With PET-OMat-S (machine-learned potential), we obtain for a neutral interstitial H atom (H_{i}) in GeTiY [P4/nmm] (24-atom cell, from the pure elements) a defect formation enthalpy ΔHf of -0.77 eV.